{"formula": "a free-standing (001) film of 6 cation layers cut from polar orthorhombic (Pca21) HfO2", "case": "polar axis c, with 3 H2O taken up on each face and 1 × (H⁺ taken off on the positive face and H⁺ added on the negative face) per 26 Å² cell", "xc": "PBEsol on r²SCAN+rVV10 geometries", "remark": "not checked against measurements; rough, as the bare film leaves this phase", "change in total energy per cell when the adsorbate-free film takes up H2O (negative if stabilizing) [eV]": -7.053}
{"formula": "freestanding (001)-oriented Hf0.5Zr0.5O2 thin film 6 cation layers thick, cut from the ferroelectric orthorhombic Pca2_1 phase", "case": "each surface takes up 1 HCl per 26 Å² cell, polar direction c, Hf and Zr ordered in alternate layers, face polarities refer to the film as cut", "xc": "LDA on r²SCAN+rVV10 geometries", "remark": "not checked against measurements; the film left that phase as it relaxed, and what it became depends on the search; rough, as the bare film leaves this phase", "reaction energy per HCl taken up by the bare film (negative if exothermic) [eV]": -2.239}
{"formula": "freestanding (001)-oriented ZrO2 thin film 6 cation layers thick, cut from the ferroelectric orthorhombic Pca2_1 phase", "case": "c as polar axis, positive polar surface functionalized with NH2⁻ and negative one with H⁺, areal density 1 per 27 Å² each", "xc": "HSE06 on r²SCAN+rVV10 geometries", "remark": "not checked against measurements; rough, as the bare film leaves this phase", "adsorption energy ΔE_ads of NH3 on the bare slab, normalized per pair of surface charges added (negative if stabilizing) [eV]": -0.413}